DFT results

compound, space group, case, functional, result
PdZn2, Fm-3m, on the lattice of PdAl2, hybrid DFT (HSE06), density of states within about 0.2 eV of the Fermi level 0.267 states/eV per atom; mean Fermi velocity 12.71 10⁵ m/s
Ta3Ru4Cu, Pmmm, -, hybrid DFT (HSE06), density of states within about 0.2 eV of the Fermi level 0.098 states/eV per atom; shear modulus (Hill average) 113.8 GPa; Young's modulus (Hill average) 298.6 GPa; Poisson's ratio (Hill average) 0.311; longitudinal speed of sound in a polycrystal 5.443 km/s; transverse speed of sound in a polycrystal 2.849 km/s
Rh₃Zn, No. 139, -, DFT (PBEsol), "density of states within about 0.2 eV of the Fermi level 0.716 states/eV per atom; mean Fermi velocity 3.446 10⁵ m/s; Drude plasma energy (mean over directions) 4.515 eV; Drude plasma energy (in the basal plane) 5.051 eV; Drude plasma energy (along c) 3.183 eV; resistivity times mean free path, ρλ (mean over directions) 10.62 10⁻¹⁶ Ω m²"
AgTaZr, No. 67, -, DFT (LDA), density of states within about 0.2 eV of the Fermi level 0.969 states/eV per atom